elemental silicon-I, Al$_{\mathrm{Si}}$-Cr$_{\mathrm{i}}$ complex, q = +1, point group Cs, approximately C_3v by PBEsol at r2SCAN's lattice => minimum Al-Si bond distance at the defect in the 64-site cell with one k-point 2.361 Å